DFT results

## WC-type hafnium monosulfide
HSE results
calculated E$_g$: 0.00 eV

## SrCaZr2O6 (I-42m)
HSE results
calculated E$_g$: 5.39 eV

## monoclinic Y$_6$P$_2$As$_3$Sb (C2/m, monoclinic)
HSE results
calculated E$_g$: 0.00 eV

## rhombohedral Sr$_4$HgPb$_2$ (R-3m, rhombohedral), (11-20) surface plane, film 8.5 angstroms in thickness
HSE results
calculated E$_g$: 0.16 eV

## monoclinic Bi$_3$AsS$_3$ (P2$_1$/m, monoclinic), (0 1 0) surface plane, film 10.3 angstroms in thickness
DFT-LDA results
remark: doubtful
calculated E$_g$: 0.25 eV

## orthorhombic Zr$_3$TaSi$_2$ (Fmm2, orthorhombic), (1 1 0) surface plane, film 6.8 angstroms in thickness
r²SCAN results
calculated E$_g$: 0.00 eV

## La2Cu4GeSb3 (P-4m2)
rev-vdW-DF2 results
calculated E$_g$: 0.00 eV

## tetragonal TiIr$_2$In (P4/mmm, tetragonal)
HSE results
calculated E$_g$: 0.00 eV

## trigonal Fe$_4$Co (P-3m1, trigonal), (10-10) surface plane, film 6.3 angstroms in thickness
HSE results
calculated E$_g$: 0.00 eV

## rhombohedral Na$_2$HfI$_6$ (R-3, rhombohedral), freestanding sheet, 2 layers thick
HSE06+D3 results
calculated E$_g$: 3.40 eV

## dititanium trioxide (Ti$_2$O$_3$), film, in (11-20) orientation,, thickness ≈ 8 Å, Se substituted for the outermost O
HSEsol results
calculated E$_g$: 0.00 eV

## HfSe (I41md), (100) surface, 10.6 Å film
r²SCAN results
remark: doubtful: the gap is so narrow that the bands may be crossed or inverted
calculated E$_g$: 0.10 eV